{"formula": "tetragonal Pt3Rh5", "sg": "I4/mmm, tetragonal", "xc": "GGA-PBEsol", "remark": "doubtful", "mixing energy relative to Rh and Pt in the Fm-3m structure [meV atom⁻¹]": -15.73}